Calculated properties

Crystal	Symmetry	Case	Theory	Result
laitakarite (Bi4Se3)	-	biaxial ε_∥ = +1%, (10-10) plane	HSE06+D3(BJ)	E(ε) − E(0) 1.279 meV atom⁻¹; mean in-plane stress (negative in compression) 0.719 GPa
rhombohedral Bi1 P1 Te1 Zn1	R-3m, rhombohedral	biaxial ε_∥ = +0.5%, (0001) plane	r²SCAN+D3(BJ)	E(ε) − E(0) 0.414 meV atom⁻¹; mean in-plane stress (negative in compression) 0.552 GPa
orthorhombic Hf1 O4 Sn1	Pmn2_1, orthorhombic	uniaxial [001] strain of +3%, laterally clamped	DFT (PBEsol)	E(ε) − E(0) 8.250 meV atom⁻¹; applied uniaxial stress (σ > 0 for tension) 7.214 GPa
CsRbIrCl4Br2	I-4m2	+3.6% biaxial strain in the (001) plane	MACE-MPA-0 (machine-learned potential)	E(ε) − E(0) 4.322 meV atom⁻¹; mean in-plane stress (negative in compression) 0.550 GPa
orthorhombic Hg3 S2 Se2 Zn1	Cmm2, orthorhombic	uniaxial [100] strain of -2%	DFT (PBEsol)	E(ε) − E(0) 1.699 meV atom⁻¹; applied uniaxial stress (σ > 0 for tension) -0.981 GPa
rhombohedral Hg2 S2 Te3 Zn3	R3m, rhombohedral	uniaxial [1-100] strain of -1.5%	MACE-MPA-0 (machine-learned potential)	E(ε) − E(0) 0.846 meV atom⁻¹; applied uniaxial stress (σ > 0 for tension) -0.627 GPa
CoPtGeSi	Pmc21	+3.6% shear strain between [001] and [100]	PET-OMat-S (machine-learned potential)	E(ε) − E(0) 5.393 meV atom⁻¹; shear stress 3.387 GPa
trigonal Cl6 Mg2 Pb1	P-31m, trigonal	biaxial ε_∥ = -1.5%, (0001) plane	DFT (PBEsol)	E(ε) − E(0) 2.242 meV atom⁻¹; mean in-plane stress (negative in compression) -0.920 GPa